DFT results

Calculations on gaseous HfCp2Br (name: bromobis(cyclopentadienyl)hafnium) with binary-encounter-Bethe (BEB) theory on Hartree-Fock orbitals with an ωB97M-V threshold (remark: not checked against measurements; Hartree-Fock's electronic state may differ from DFT's) yield a total cross section for ionization by electron impact at 8 eV of 0.511 Å², a total cross section for ionization by electron impact at 10 eV of 1.32 Å², a total cross section for ionization by electron impact at 12 eV of 3.48 Å², a total cross section for ionization by electron impact at 15 eV of 6.94 Å², a total cross section for ionization by electron impact at 20 eV of 13.2 Å² and a total cross section for ionization by electron impact at 30 eV of 22.0 Å².